compound & space group & case & functional & result \\
\hline
α-quartz GeO2 & P3121 & Ru on Ge's site & DFT-HSE06 & distance between Ru and its nearest neighbor O in the +3 charge state 1.65 Å; ruthenium displacement from the lattice site in the +3 charge state 0.06 Å; distance between Ru and its nearest neighbor O in the +2 charge state 1.64 Å; ruthenium displacement from the lattice site in the +2 charge state 0.16 Å; distance between Ru and its nearest neighbor O in the +1 charge state 1.77 Å; ruthenium displacement from the lattice site in the +1 charge state 0.26 Å \\
tetragonal O$_{3}$PbTi & P4mm & Ru substituting for Ti & DFT-HSE06 & distance between Ru and its nearest neighbor O in the -2 charge state 2.07 Å; ruthenium displacement from the lattice site in the -2 charge state 0.37 Å \\